{"compound": "orthorhombic MoTaWNb₂", "space_group": "Amm2, #38", "method": "revPBE", "mean density of states in a window of roughly ±0.4 eV centred on EF [states/eV per atom]": 0.776}
{"compound": "rhombohedral ZrCdO₃", "space_group": "R32, #155", "method": "PBE", "harmonic mean of the directional hole effective masses [m_0]": 1.561, "arithmetic mean of the Voigt and Reuss shear moduli [GPa]": 38.07, "E_VRH [GPa]": 104.3, "elastic stiffness coefficient c11 [GPa]": 208.8, "elastic stiffness coefficient c12 [GPa]": 128.7, "elastic stiffness coefficient c13 [GPa]": 87.27}
{"compound": "orthorhombic InCl(001) slab", "space_group": "Cmcm, #63", "system": "15.8 Å thin film", "method": "HSE06@PBE", "computed bandgap energy [eV]": 2.1}
{"compound": "hexagonal MoTiS₄", "space_group": "P-6m2, #187", "system": "arsenic-on-sulfur substitution (AsS) (next to 3 Mo), sublattice concentration 1/16", "method": "r2SCAN+D3(BJ)", "energy of substitution [eV]": 1.9}
{"compound": "monoclinic TiZrSe₄", "space_group": "P2/m, #10", "system": "bismuth-on-zirconium substitution (BiZr), +2.4% (100) epitaxial strain, dopant fraction 1/4", "method": "PBE+D3(BJ)", "mean density of states in a window of roughly ±0.4 eV centred on EF [states/eV per atom]": 0.221}
{"compound": "orthorhombic AlGa₂AsSb₂", "space_group": "Imm2, #44", "system": "neutral gallium vacancy (VGa) (next to 2 As and 2 Sb), periodic cell with 30 atoms", "method": "PBEsol", "average outward breathing displacement of the defect's nearest neighbours [angstrom]": -0.288, "largest displacement of a host atom [angstrom]": 0.486}
{"compound": "trigonal In₂SeS", "space_group": "P3m1, #156", "method": "PBE+D3(BJ)", "incompressibility [GPa]": 28}
{"compound": "Be4HfTi3Si4", "space_group": "P2/m", "system": "Nb substituting for Ti (site 3 of 3), 1 in 6", "method": "PBE", "remark": "doubtful: it includes the strain energy of another functional's geometry", "energy of substitution [eV]": 0.3}
{"compound": "C15 Zn₂Zr", "method": "r2SCAN", "remark": "doubtful", "mean density of states in a window of roughly ±0.4 eV centred on EF [states/eV per atom]": 0.927}
{"compound": "orthorhombic Ti₂WNbO₈", "space_group": "Immm, #71", "method": "SevenNet-l3i5 (machine-learned potential)", "V/N [Å^3/atom]": 12}
{"compound": "tetragonal Ga₃AsSb₂(100) slab", "space_group": "I-4m2, #119", "system": "6.3 Å thin film", "method": "rSCAN", "conduction band minimum below the vacuum level [eV]": 4.7}
{"compound": "rhombohedral MnCdTe₂(11-20) slab", "space_group": "R3m, #160", "system": "4.6 Å thin film", "method": "vdW-DF2", "remark": "not the ground state", "conduction band minimum below the vacuum level [eV]": 4.2}